DFT results

- amorphous form of Ga2O3, Ga atom (bonded to 5 O; to 6 O without the defect; 2.95 Å from the defect) at interstitial H (charge -1; as a hydroxyl; nearest metals Ga at 2.3 Å, Ga at 2.5 Å, Ga at 2.7 Å, Ga at 2.8 Å and Ga at 3.0 Å): LAK on r²SCAN geometries (remark: such values missed their lab check; a learned potential made the glass; metals trap two of the electrons; includes a lasting rearrangement of the glass) NQCC C_Q for Ga-71 11.7 MHz